Calculated properties

[rev-vdW-DF2] bare tetragonal SrTiO3(001), TiO2-ended, ordered monolayer of the phosphonic acid C8H19O3P (R-PO(OH)2 → RPO3H* + H*, R = octyl, H* on a surface anion), 3.3 molecules per square nanometre, with 1 in the computational cell: number of gauche dihedrals in the tail chains = 0 per cell, mean count of surface attachment bonds = 2 per molecule, average O–Ti bond length (molecule–surface) = 2.00 Å